Q: What does r2SCAN-L give for monoclinic Pb7S3Se3Te (Cm, #8)?
A: The theoretical widest DOS gap near the Fermi level EF is 0.664 eV and the theoretical gap between the highest occupied and lowest unoccupied levels is 0.664 eV.

Q: What does EV93 give for tetragonal ordered Ba0.25Ca0.75Se(110) surface (P4/mmm, #123) (15.3 Å thin film)?
A: The theoretical bandgap energy is 2.38 eV.

Task: estimate the TM result for orthorhombic CsUAuTe3 (Cmcm, #63).
Answer: net spin moment 0.33 μB per atom

Task: estimate the HSE result for monoclinic ordered LuAl0.25Ga0.75C (Cm, #8).
Answer: theoretical bandgap energy 0.00 eV

Q: What does r2SCAN+SOC give for an Al atom occupying a Si lattice site (AlSi) in orthorhombic ordered Si0.5Ge0.5 (Pmmn, #59) (1 out of 16) (remark: doubtful: it includes the strain energy of another functional's geometry)?
A: The substitution energy is 0.50 eV.

Task: estimate the r²SCAN result for monoclinic Ba2S5O (C2, #5) (remark: doubtful: two programs disagree under PBEsol).
Answer: effective mass of electrons 0.97 m0

Task: estimate the HSE result for a Pd atom occupying a Ni lattice site (PdNi) in L10 NiPt (1 out of 16) (remark: doubtful: the run may have ended in a false, metastable or unconverged electronic or spin state).
Answer: density of states within about 0.4 eV of the Fermi energy 0.341 states/eV per atom, spin polarization around the Fermi energy -31.52 %, net spin magnetic moment per cell 24.9 μB and maximum local spin moment 1.444 μB

Task: estimate the HSE12s result for monoclinic Hf5In2(100) surface (C2/m, #12) (6.3 Å thin film).
Answer: theoretical bandgap energy 0.00 eV